r2SCAN gives intermetallic Hf3NbRh2 (P4/mmm, #123) a ρλ product along [001] of 42.49 10⁻¹⁶ Ω m².

r2SCAN gives strontium copper silicide (SrCuSi3) (I4mm, #107) a ρλ product along [001] of 66.61 10⁻¹⁶ Ω m².

r2SCAN predicts that intermetallic SrMg2InZn (I4mm, #107) has a ρλ product along [001] of 11.85 10⁻¹⁶ Ω m².

r2SCAN gives Ba2Zn2SiAl (P-6m2, #187) (remark: doubtful: two programs disagree under PBEsol) a ρλ product along [001] of 506.2 10⁻¹⁶ Ω m².

r2SCAN+rVV10 gives intermetallic Zn2AgGa (P4/mmm, #123) a ρλ product along [001] of 8.997 10⁻¹⁶ Ω m².

r2SCAN gives intermetallic Ti3Mo2 (R-3m, #166) a ρλ product along [001] of 7.769 10⁻¹⁶ Ω m².

r2SCAN predicts that zinc copper germanide (Zn2Cu3Ge) (R-3m, #166) (in the Mg2Cu3Ge lattice) has a ρλ product along [001] of 11.41 10⁻¹⁶ Ω m².

PBEsol predicts that intermetallic CaMg3La2 (P4/mmm, #123) (in the SrMg3La2 lattice) has a ρλ product along [001] of 23.04 10⁻¹⁶ Ω m².